[r²SCAN+rVV10] ZrVSe2Te2 in P3m1, no. 156: lowest ω_opt(Γ) (< 0 if imaginary) = 19.30 1/cm
[PET-OMat-S (machine-learned potential)] Ta2Nb2CN in P3m1, no. 156, +2% biaxial (11-20) strain at constant perpendicular cell length: lowest ω_opt(Γ) (< 0 if imaginary) = 46.16 1/cm